surface step cyclo-CH2CH2CHCHCH2CHCHCH* → cyclo-CH2CHCHCH2CHCHCHCH* + H* on θ-CuAl2(101) (Al/Cu termination); rev-vdW-DF2; carbon-hydrogen distance in the activated complex (bond being broken): 1.75 Å; magnitude of the imaginary frequency at the transition state in the rigid-slab approximation: 710 cm^-1; net Bader charge of the adsorbate at the transition state: -0.82 e; ZPE(TS) − ZPE(reactant state): -0.20 eV
the reaction IrCp(CO)2* + O* → Ir(cyclo[CCHCHCHCH])(CO)2* + OH* on Ir(111) precovered with 5.0 O per nm², 1.61 nm² cell; rev-vdW-DF2; carbon-hydrogen distance in the activated complex (bond being broken): 1.31 Å; H···O distance in the TS geometry (bond making): 1.30 Å; magnitude of the imaginary frequency at the transition state in the rigid-slab approximation: 1258 cm^-1; net Bader charge of the adsorbate at the transition state: -0.58 e; ZPE(TS) − ZPE(reactant state): -0.14 eV
Rh(acac)3* ⟶ Rh(CH3C(O)CHC(CH2)O)(acac)2* + H* over Rh(211) at a precoverage of 5.6 CO nm⁻², 1.78 nm² cell, acac: acetylacetonate; rev-vdW-DF2; carbon-hydrogen distance in the activated complex (bond being broken): 1.45 Å; magnitude of the imaginary frequency at the transition state in the rigid-slab approximation: 773 cm^-1; net Bader charge of the adsorbate at the transition state: 0.35 e; ZPE(TS) − ZPE(reactant state): -0.11 eV
reaction Ru(CH3)Cp(CO)2* → Ru(CH2)Cp(CO)2* + H* on Ru(0001) precovered with 10.1 H per nm², A = 1.59 nm²; rev-vdW-DF2 (remark: the search may have missed a lower arrangement of the layer); carbon-hydrogen distance in the activated complex (bond being broken): 1.47 Å; magnitude of the imaginary frequency at the transition state in the rigid-slab approximation: 665 cm^-1; net Bader charge of the adsorbate at the transition state: -0.87 e; ZPE(TS) − ZPE(reactant state): -0.18 eV